Computed values

Compound & Symmetry & Case & Theory & Remark & Result \\
\hline
C14 Laves phase ScTc$_2$ & P6$_3$/mmc & (10-10) face, slab thickness = 4.5 Å & r²SCAN+SOC & - & DOS near E$_F$ (about ±0.2 eV) 1.270 states/eV per atom \\
tetragonal HfPd$_2$Au & P4/mmm & (110) face, slab thickness = 4.8 Å & HSE06 & - & E$_{vac}$ − E$_F$ 4.35 eV \\
orthorhombic Mg$_2$Ag$_3$In & Cmmm & (010) face, slab thickness = 13.9 Å & PET-OMat-S (machine-learned potential) & - & surface formation energy 0.56 J/m2 \\
Zr2TaSiC4 & P3m1 & (11-20) surface, 8.5 Å film & r2SCAN & - & E$_{vac}$ − E$_F$ 3.19 eV \\
hexagonal Ba$_5$Zn$_3$Cd$_3$ & P-6m2 & - & r²SCAN+D4 & doubtful: it includes the strain energy of another functional's geometry & formation energy per atom -0.23 eV/atom \\
orthorhombic Nb$_2$B$_3$ & Cmcm & (001) face, slab thickness = 7.8 Å & PBEsol & - & DOS near E$_F$ (about ±0.2 eV) 0.291 states/eV per atom \\
triclinic Y$_8$GaAl$_2$ & P-1 & neutral Al self-interstitial, 33-atom host supercell, chemical potentials taken from the elemental phases & PBEsol & - & defect formation enthalpy ΔH$_f$ 0.05 eV \\
tetragonal RhNi$_4$ & I4/m & - & MACE-MPA-0 (machine-learned potential) & - & G$_{VRH}$ 93.81 GPa; VRH-averaged elastic modulus E 245.5 GPa; second-order elastic constant C$_{11}$ 315.1 GPa; second-order elastic constant C$_{12}$ 150.4 GPa; second-order elastic constant C$_{13}$ 174.8 GPa; second-order elastic constant C$_{33}$ 292.9 GPa \\